Calculations on the (010) surface of TiTa2Se4 (C2/m) (8.5 Å film) with HISS yield a total magnetic moment per atom of 0.23 μB/atom. With SevenNet-l3i5 (machine-learned potential), we obtain for L21 TiCu2Al(110) surface (6.3 Å thick layer) an E_surf of 1.58 J/m2. Calculations on CdHg4Se5 (I-4) with DFT-r2SCAN yield a cell volume per atom of 29.5 Å^3/atom. Calculations on Pt3Pd (P6_3/mmc) with r2SCAN+D3(BJ)-ATM yield a formation energy of 0.03 eV per atom. Calculations on TlAsTe2(11-20) surface (R3m) (8.3 Å thick layer) with DFT-HSE06 yield a mean NN distance of 2.762 Å, a distance between the top and bottom atomic planes of the slab of 7.052 Å and a separation of the closest pair of atoms of 2.604 Å. Calculations on δ-HfN with r2SCAN-L yield an electronic DOS in a window of about ±0.4 eV centered on the Fermi energy of 0.290 states/eV per atom. With DFT-HSE06, we obtain for Cs2SrZn2S4(110) surface (C2/m) (11.8 Å thick layer) a calculated lowest direct band-gap energy E_dir of 3.525 eV. With HSEsol, we obtain for SnF3 (Fm-3m) a calculated band-gap energy of 4.29 eV. Calculations on a sheet of W3Mo2S7Se3 (Cm) (1 layer) with DFT-r2SCAN yield a me* of 0.40 m_e. Calculations on Cl(Br) in Cs2HfBrI5 (I4mm) (1 in every 4 substituted) with DFT-HSE06 (remark: doubtful: it includes the strain energy of another functional's geometry) yield a ΔE_sub of -0.41 eV. With rVV10, we obtain for ZrNb2MoS8 (Pmm2) a cell volume per atom of 20.4 Å^3/atom. Calculations on a neutral Al-on-Ge antisite in Co6AlGe (P4/mmm) (32-atom cell) with DFT-r2SCAN yield an electronic DOS in a window of about ±0.4 eV centered on the Fermi energy of 0.657 states/eV per atom, a spin polarisation near the Fermi level of -53.37 %, a total spin magnetic moment of the cell of 37.81 Bohr magnetons and a highest spin magnetic moment among all atomic sites of 2.148 Bohr magnetons. Calculations on AgAl (P3m1) with HSEsol yield an electronic DOS in a window of about ±0.4 eV centered on the Fermi energy of 0.254 states/eV per atom. Calculations on Ti2Nb2GaC3 (P6_3/mmc) with DFT-r2SCAN yield a lattice parameter a of 3.123 Å and a c-axis length of 23.55 Å. With DFT-PBEsol, we obtain for the (001) surface of MgCd4O5 (I4/m) (9.2 Å film) an E_surf of 0.70 J/m2. With DFT-PBEsol, we obtain for V3FePt12 (P4/mmm) an elastic constant C13 of 211.8 GPa, an elastic constant C33 of 384.9 GPa, an elastic constant C44 of 143.8 GPa, a highest spin magnetic moment among all atomic sites of 3.328 Bohr magnetons and a Poisson's ratio (Voigt–Reuss–Hill average) of 0.309. With DFT-PBEsol, we obtain for v(S) (q = 0) in Hg2SiS4 (I-4) (simulation box of 35 atoms) a max. displacement of host atoms of 1.303 Å. With DFT-PBEsol, we obtain for ScZrAl(100) surface (I4mm) (11.0 Å thick layer) an E_surf of 1.82 J/m2. Calculations on HfZrSn2S8(100) surface (I-4m2) (4.2 Å thick layer) with PET-MAD-S 1.6 (machine-learned potential) yield an E_surf of 0.33 J/m2. With DFT-HSE06, we obtain for Hf(Zr) in LiZrPdAl (F-43m) (1 in every 8 substituted) (remark: doubtful: it includes the strain energy of another functional's geometry) a ΔE_sub of 0.15 eV. With DFT-r2SCAN, we obtain for MoIr (P4/mmm) a lattice parameter a of 2.753 Å, a c-axis length of 3.894 Å, a density of 16.21 g/cm^3, a mean NN distance of 2.753 Å and a separation of the closest pair of atoms of 2.753 Å. With DFT-r2SCAN, we obtain for Ag2SnSbTe4 (P2/m) a lattice parameter a of 7.406 Å, a unit-cell parameter b of 4.305 Å and a c-axis length of 7.470 Å. Calculations on Sb substituting for Mo in W2TiMoS8 (P3m1) (1 in 4) with r2SCAN+rVV10+SOC yield a ΔE_sub of 5.55 eV. Calculations on v(Cr) (q = 0) (site 2 of 4) in Ta3Cr8Ga (P3m1) (36-atom cell, μi = μi(pure element)) with DFT-r2SCAN yield a defect formation energy of 2.15 eV.